First-principles data

orthorhombic K2BaPbBi2 (Pmc21, no. 26) by r2SCAN+rVV10 => mean Bader basin volume (K) 25.4 Å³, mean Bader basin volume (Ba) 32.1 Å³, mean Bader basin volume (Pb) 39.5 Å³, mean Bader basin volume (Bi) 58.5 Å³